Calculated properties

r2SCAN gives diffusion of the pair of substitutional Ag and a vacancy on Si sites along the (211) twin boundary in C11b MoSi2 (remark: not checked against measurements; may be too low, as the bulk's cell is small) a segregation energy relative to the same defect in bulk MoSi2 (negative = favourable) of -3.53 eV.
RPBE+D4 gives diffusion of the Mo vacancy along the coincidence interface of tetragonal MoSi2(110) with two sheets of graphene (matched at 4:13 surface cells, rotated by 13.9°, graphene strained by 2.1% and 1.8%) (remark: the same calculation in r2SCAN missed its lab check; an idealized interface; its electronic state is unsure; its dispersion energy is unsure) a segregation energy relative to the same defect in bulk MoSi2 (negative = favourable) of -2.20 eV.